At the r2SCAN+rVV10 level, a 5-atom Ru cluster on bare monoclinic WO3(001) (lowest flat-lying form) (remark: an atom lies within the surface; the flat form isn't level) shows a shortest Ru-Ru distance within the cluster of 2.24 Å, a shortest distance to a surface O atom of 1.96 Å, a net Bader charge on the cluster of 2.04 e, a net Hirshfeld spin moment on the cluster of 2.0 μB and an adhesion energy against the free cluster frozen in this shape (positive if bound) of 7.88 eV.